Computed values

[LAK on r2SCAN geometries] a-InGaZnO4 (cooling rate 270 K/ps), Zn atom (bonded to 4 O; 3.27 Å from the defect) at an O vacancy (charge +2; the missing O was bonded to 1 Ga and 2 Zn; nearest metals Ga at 2.0 Å, Ga at 3.0 Å, Zn at 3.0 Å, Zn at 3.0 Å and Ga at 3.1 Å) (remark: such values missed their lab check; a learned potential made the glass; includes a lasting rearrangement of the glass): electric quadrupole interaction constant C_Q(⁶⁷Zn) = 24.7 MHz
[DFT-LDA] Sc-substituted polar orthorhombic HfO2 with Sc on 6.25% of cation sites and 1.56% of the O sites vacant to compensate it, (001) epitaxial film, biaxial strain of -3%, alloy modelled by one Hf30Sc2O63 SQS, spatially uniform switching by oxygen transit through the metal planes, via Pbcm (remark: the same calculation in r2SCAN+rVV10 missed its lab check; real films switch at far lower fields): intrinsic Ec from the steepest slope of the path (forward) = 22.1 MV/cm, theoretical intrinsic coercivity from the steepest slope of the polarization-reversal path, backward = 23.1 MV/cm
[harmonic transition-state theory on RPBE//rev-vdW-DF2] reaction Ru(chd)(CO)3* → Ru(CO)3* + chd* on Ru(0001) precovered with 5.0 O per nm², 1.59 nm² cell, chd: 1,3-cyclohexadiene (remark: the path may rise further; any barrier to entering the layer is left out; only an estimate, as no saddle converged; may be too fast, as any rise to the separated fragments isn't counted): log10(reaction probability per collision from the gas) at 300 °C, site blocking by the layer ignored = -23.5
[ωB97M-V/C-PCM//B3LYP-D4 with no outer waters and a literature proton hydration energy] aqueous equilibrium [VOF3(OH)(H2O)]⁻ ⇌ [VO2F3]²⁻ + H2O + H⁺ (remark: the same calculation in ωB97M-V/SMD missed its lab check): dissociation constant (pKa, 25 °C) = 7.0
[harmonic transition-state theory on r2SCAN+rVV10//rev-vdW-DF2] Rh(CH2CHCH2)(CH2CCH2)* → Rh(CH2CHCH2)* + CH2CCH2* reaction on silicon-terminated MnP-type RhSi(011) (axes b < a < c) (remark: the same calculation in rev-vdW-DF2 missed its lab check on barriers): decadic logarithm of the forward rate coefficient in s⁻¹ at 200 °C = 3.6, decadic logarithm of the forward rate coefficient in s⁻¹ at 300 °C = 5.3, decadic logarithm of the forward rate coefficient in s⁻¹ at 400 °C = 6.4, log10 of the backward rate constant in site⁻¹ s⁻¹ at 300 °C and unit coverages = 5.0
[RPBE//rev-vdW-DF2] anosovite-type Ta3N5 (remark: not checked against measurements): ΔHf(298 K) from Ta(s) and N2(g, 1 bar), harmonic approximation = -0.880 eV per atom
[r2SCAN+rVV10 on rescaled r2SCAN geometries] NiAl (Pm-3m), F at an interstitial site (F_i), F2 partial pressure of 1 bar, provided no compound precipitates (remark: not checked against measurements): base-10 logarithm of the solid solubility of fluorine at 100 °C in atoms per matrix atom = -4.8, base-10 logarithm of the solid solubility of fluorine at 400 °C in atoms per matrix atom = -4.2, base-10 logarithm of the solid solubility of fluorine at 800 °C in atoms per matrix atom = -3.9
[HSE06 ΔSCF on r2SCAN+rVV10 geometries] a-HfO2 (6.7 OH/nm²), surface O atom (bonded to 2 Hf, and to Al of the adsorbate; 1.6 Å below the adsorbate-free surface's top heavy atom) beside intact adsorbed AlCl3, θ = 0.84 nm⁻² (remark: its lab check passed, but had no case like this; one small patch, and a learned potential made the glass; a bond of the surface opens): O 1s XPS peak position on a binding-energy scale zeroed at the adsorbate-free surface's vacuum level and calibrated with one measured line = 535.28 eV, oxygen 1s core-electron binding energy shift (ΔCEBE) from the same level in the substrate = 0.93 eV
[ωB97M-V/C-PCM//B3LYP-D4 with no outer waters] reaction [TiF2(H2O)4]⁺ + F⁻ ⇌ [TiF3(H2O)3] + H2O in aqueous solution (remark: the same calculation in ωB97M-V/SMD missed its lab check): decadic logarithm of the complexation constant at 25 °C = 19.5
[r2SCAN+rVV10 on r2SCAN geometries] one Zn interstitial in FSG (SiOF) with 7% F, q = 0, cell-to-cell mean (remark: not checked against measurements; the glass is a bond-switching model): Em for migration 10 Å away from the lowest-energy site = 1.05 eV
[ωB97M-V//r2SCAN+rVV10] fluorinated wz-ZnO(10-10), 11.9 F nm⁻², ligand transfer F* + SiHCl(CH3)2 → H* + SiFCl(CH3)2, which hands H to a top Zn atom (originally bonded to 4 F and 1 O), periodic surface cell, 1.34 nm² in area (remark: not checked against measurements; other bonds change too; the surface is metastable, as it has a lower form): energy of reaction between the separated reactants and the separated products = -0.05 eV, reaction energy to the adsorbed products, referenced to the separated reactants, excluding desorption = -0.87 eV, energy change on desorption of the gaseous product = 0.83 eV
[r2SCAN-D4//PBE0-D3(BJ)] gas-phase reaction Rh(iPr-amd)(cod) + H2 → RhH(cod) + HiPr-amd, cod: 1,5-cyclooctadiene, iPr-amd: N,N'-diisopropylacetamidinato (remark: not checked against measurements): reaction enthalpy ΔHr at T = 298 K = 139.2 kJ mol⁻¹
[RPBE] Ir (Fm-3m), (100) equi-biaxial tensile straining with free Poisson relaxation perpendicular to the plane (remark: past the first instability in r2SCAN): average in-plane true stress at 8% biaxial strain = 31.0 GPa, average in-plane true stress at 10% biaxial strain = 33.9 GPa, average in-plane true stress at 11.1% biaxial strain = 34.5 GPa, average in-plane true stress at 12% biaxial strain = 34.2 GPa, average in-plane true stress at 12.5% biaxial strain = 33.4 GPa, average in-plane true stress at 13% biaxial strain = 32.2 GPa
[B3LYP-D4/C-PCM] third intermediate in the aqueous cleavage of the Si-N bond of Si(NH2)3-N(SiH3)2 (a cluster model of silicon nitride) by H3PO4 with H3O⁺, 3 further explicit waters, etchant at 1 mol/L, its parts already together, associative path; at this point: adduct: r(Si–N_leaving) = 1.794 Å
[PBEsol on HSE06 geometries] diamond cubic Si (Fd-3m), Zr at an interstitial site (Zr_i), charge 0, spin 1, about C3v symmetry, nucleus: Si with 4 Si at 2.35 to 2.36 Å, 5.96 Å from the atom with the most spin, mean of 6 alike (remark: the ground state is unsure; not fully relaxed): spin density integrated over the atom's Voronoi cell = 0.010 electrons
[r2SCAN meta-GGA] wurtzite GaN containing 41.7 at.% scandium relative to total cations, (0001) film, -3% biaxial strain, one Ga28Sc20N48 SQS (remark: not checked against measurements): static dielectric constant perpendicular to c at fixed strain = 10.55, ε33^S (static) = 12.12
[LAK on r2SCAN geometries] amorphous In-Ga-Zn oxide (In:Ga:Zn = 5:1:6), In atom (bonded to 4 O and 1 H; to 5 O without the defect; 2.15 Å from the defect) at an O vacancy holding one H (charge +1; as H on metal; the missing O was bonded to 2 In and 2 Zn; nearest metals Zn at 1.9 Å, In at 2.0 Å, In at 2.2 Å, Zn at 2.4 Å and Zn at 3.0 Å) (remark: such values missed their lab check, which had only other elements; a learned potential made the glass): QCC C_Q for In-115 = 316 MHz
[r2SCAN meta-GGA] Pd5AgP (P4/mmm) (remark: not checked against measurements): P-s fraction of the projected DOS at the Fermi energy = 3 %, P p contribution to the projected density of states at the Fermi level = 14 %
[binary-encounter-Bethe (BEB) theory on Hartree-Fock orbitals with an ωB97M-V threshold] gaseous BCl2(NEt2), name: dichloro(diethylamino)borane (remark: not checked against measurements): total ionisation cross section σ_ion for 70 eV electrons = 19.8 Å², total ionisation cross section σ_ion for 100 eV electrons = 19.4 Å², total ionisation cross section σ_ion for 200 eV electrons = 15.4 Å², total ionisation cross section σ_ion for 500 eV electrons = 8.98 Å², total ionisation cross section σ_ion for 1000 eV electrons = 5.43 Å²
[transition-state theory on ωB97M(2)//PBE0-D3(BJ)] the gas-phase reaction ZrCl3(NEt2) → ZrHCl3 + EtN=CHMe (remark: not checked against measurements; the saddle lies below the separated products): lg(k∞/s⁻¹) at T = 200 °C = -6.5, lg(k∞/s⁻¹) at T = 300 °C = -3.0, lg(k∞/s⁻¹) at T = 400 °C = -0.5
[CCSD(T)//ωB97X-D3(BJ)] dissociative ionization of gas-phase SeF3 by electron impact to give SeF2⁺ + F + 2e⁻ (remark: not checked against measurements): thermodynamic energy threshold E_thr at 0 K = 12.46 eV
[r2SCAN+rVV10] XeF2 adsorbed on clean Ge(100)-(2×2), primitive cell, buckled dimers, coverage 0.78 per nm², reacted: split into Xe (unbound) and 2 × F (on Ge), 2 Xe-F bonds opened (remark: this method missed its lab check): reactive adsorption energy from the gas (negative if exothermic) = -6.26 eV
[r2SCAN+rVV10//rev-vdW-DF2] surface step SiCH3* + H* → CH4* + Si* over Si-terminated CoSi2(111) (remark: not checked against measurements): reaction energy at infinite separation of the adsorbed species = 0.90 eV
[rev-vdW-DF2] SiH2Cl adsorbed on the ScSi (010) face terminated by scandium and silicon (c axis shortest, b axis longest) (remark: some starts fell apart, so it may be short-lived): q_ads (Bader) = -0.75 e, adsorbate-induced work function change, one adsorbate per 1.16 nm² = 0.73 eV, highest unscaled harmonic adsorbate frequency ω_max = 2039 cm-1